{"compound": "Ta2VC", "space_group": "P63/mmc", "system": "in the unit cell of Ta2AlC", "method": "GGA-PBEsol", "magnetic moment [μ_B/atom]": 0.19}
{"compound": "YMnIr2Al", "space_group": "I-4m2", "method": "AM05", "remark": "not the ground state", "magnetic moment [μ_B/atom]": 0.71}
{"compound": "Cu3AlNi2", "space_group": "P3m1", "system": "in the unit cell of Ru3AlNi2", "method": "PBEsol+SOC", "magnetic moment [μ_B/atom]": 0.07}
{"compound": "Cu2Sb-type manganese aluminum germanide", "space_group": "P4/nmm", "system": "(110) biaxial strain, ε = -2%", "method": "rev-vdW-DF2", "magnetic moment [μ_B/atom]": 0.56, "expt.": "unstrained MnAlGe (Cu2Sb type, P4/nmm): saturation moment per atom 0.567 μB (spontaneous moment)"}
{"compound": "Mn2FeZn", "space_group": "P4/mmm", "method": "vdW-DF-cx", "magnetic moment [μ_B/atom]": 1.53}
{"compound": "ordered TiGa0.5Al0.5", "space_group": "Fm-3m", "system": "in the unit cell of Sc2GaAl", "method": "AM05+SOC", "magnetic moment [μ_B/atom]": 0.19}
{"compound": "BaMnNiAs2", "space_group": "F222", "method": "PBEsol+SOC", "magnetic moment [μ_B/atom]": 0.57}
{"compound": "Co2Si", "space_group": "Fm-3m", "system": "+2% biaxial strain in the (001) plane, other dimensions held", "method": "r²SCAN+rVV10", "magnetic moment [μ_B/atom]": 0.38}
{"compound": "GdCuO2", "space_group": "P63/mmc", "method": "HSE06+SOC", "magnetic moment [μ_B/atom]": 1.74}
{"compound": "samarium oxysulfide", "space_group": "P-3m1", "method": "HSE", "magnetic moment [μ_B/atom]": 2.00}
{"compound": "Ni8AgAu", "space_group": "P2/m", "method": "PBEsol+SOC", "magnetic moment [μ_B/atom]": 0.48}
{"compound": "CsFeF6", "space_group": "R-3m", "method": "r²SCAN+rVV10", "magnetic moment [μ_B/atom]": 0.38}
{"compound": "FeCd3Se4", "space_group": "P-42m", "method": "AM05", "magnetic moment [μ_B/atom]": 0.00}
{"compound": "Mn3Fe5", "space_group": "R32", "method": "GGA-PBEsol", "magnetic moment [μ_B/atom]": 0.89}
{"compound": "Ag2MnSnSe4", "space_group": "I-42m", "system": "in the unit cell of Ag2CdSnSe4", "method": "r²SCAN", "magnetic moment [μ_B/atom]": 0.62}
{"compound": "Ti3WAu2", "space_group": "P4/mmm", "method": "PBEsol+SOC", "remark": "doubtful", "magnetic moment [μ_B/atom]": 0.15}
{"compound": "Cd2MnI5Cl", "space_group": "Cm", "system": "+3% uniaxial strain along [100], other dimensions held", "method": "DFT-LDA", "magnetic moment [μ_B/atom]": 0.56}
{"compound": "Mg2Er", "space_group": "Fd-3m", "method": "GGA-PBEsol", "magnetic moment [μ_B/atom]": 0.80}
{"compound": "Cs2CoCl4F2", "space_group": "I4/mmm", "method": "PBEsol+SOC", "magnetic moment [μ_B/atom]": 0.11}
{"compound": "La3Fe2RuCo6", "space_group": "C2/m", "method": "HSE12", "magnetic moment [μ_B/atom]": 1.30}
{"compound": "L12 VNi3", "space_group": "Pm-3m", "method": "HSE", "magnetic moment [μ_B/atom]": 0.31}
{"compound": "SrRuO3", "space_group": "I4/mcm", "system": "-1% uniaxial strain along [001]", "method": "mBEEF", "magnetic moment [μ_B/atom]": 0.40, "expt.": "unstrained SrRuO3 (perovskite): saturation moment per atom 0.32 μB (approximate, ground state)"}
{"compound": "1T-vanadium diselenide", "space_group": "P-3m1", "system": "(0001) biaxial strain, ε = -1.6%", "method": "DFT-LDA", "magnetic moment [μ_B/atom]": 0.00}
{"compound": "MnAs2", "space_group": "Pnnm", "method": "HSE", "remark": "doubtful: the cell isn't fully relaxed", "magnetic moment [μ_B/atom]": 0.99}